Simulation summary

Within r2SCAN+rVV10, the reaction HCOOH → CH2O2(CH3)* (in which the surface's Si-C bond parts, with what it took from the surface in brackets) on methylated amorphous SiO$_{2}$ as a model for SiOCH, with 2.8 Si–CH$_{3}$ nm⁻² and 1.4 OH nm⁻² (1.45 nm² cell) (remark: not checked against measurements; one patch of a glass that a learned potential made; the slab may have a lower form) is found to have a ΔE$_{rxn}$ (separated reactants → adsorbed products) of -1.18 eV.